Within DFT-r2SCAN, a (0 1 0)-oriented Y<sub>4</sub>SnTe<sub>4</sub> surface in C2/m, monoclinic (6.4 Å film) is found to have an E<sub>surf</sub> of 0.9 J/m^2.